Simulation summary

Calculations on a free-standing fluorite (Fm-3m) CeO2(100) slab with 6 cation layers (adsorbate density 3 HF/29 Å² on each face) with one-shot HSE06 on r2SCAN+rVV10 orbitals and geometries (remark: not checked against measurements; some molecules are loosely bound and turn easily; sensitive to the arrangement of H; one-shot gaps come out too wide in this compound; the k-mesh can miss a band edge) yield a depth of the bulk conduction band minimum below the mean vacuum level of the two faces of 3.78 eV.
With HSE06 on r2SCAN+rVV10 geometries, we obtain for a freestanding ZrO2 membrane with (101) faces and 8 cation layers, derived from the polar oIII polymorph (Pca2_1) (top and bottom surfaces each with 3 NH replacing oxygen per 37 Å² cell, polar direction c) (remark: not checked against measurements; it may have no barrier to the lower form; sensitive to the arrangement of H; only metastable; the k-mesh can miss a band edge) an EA (bulk band edge, positive polar face) of 0.21 eV and an electron affinity from the bulk CBM at the negative polar surface of 1.89 eV.
Calculations on a free-standing (210) film of 4 cation layers cut from brookite (Pbca) TiO2 (indexed on a 9.2 × 5.4 × 5.1 Å cell, with 4 H2O taken up on each face per 73 Å² cell) with one-shot HSE06 on r2SCAN+rVV10 orbitals and geometries (remark: not checked against measurements; sensitive to the arrangement of H; one-shot gaps come out too wide in this compound; the k-mesh can miss a band edge) yield an electron affinity referenced to the higher of the slab's two vacuum levels of 3.80 eV, an electron affinity (EA) on the lower-vacuum-level side of 3.43 eV and a calculated band gap (counting any surface states) of 4.3 eV.
Calculations on a (0001)-cut slab of B4 (wurtzite, P63mc) ZnO with 6 cationic layers and vacuum on both sides ((2×2) cell, OH⁻(ads) on the (+) face, H⁺(ads) on the (−) face, 2 of each per 36 Å²) with one-shot HSE06 on r2SCAN+rVV10 orbitals and geometries (remark: not checked against measurements; sensitive to the arrangement of H; the k-mesh can miss a band edge) yield an EA (bulk band edge, positive polar face) of 2.80 eV and an electron affinity from the bulk CBM at the negative polar surface of 3.33 eV.